compound & space group & system & method & result \\
\hline
rutile HfO$_2$ & P4$_2$/mnm & interstitial H atom & r²SCAN, against HSE06's band edges & defect's donor level, below the conduction-band bottom 1.59 eV; defect's acceptor level, above the valence-band top 4.04 eV; defect's deepest level, from the nearer band edge 1.59 eV; formation energy of interstitial H⁺ at the valence-band top, from H2 gas -1.85 eV \\
monoclinic Rb$_5$SiO$_4$(OH) & C2/m & - & r2SCAN & magnetic moment 0.0 μB/atom \\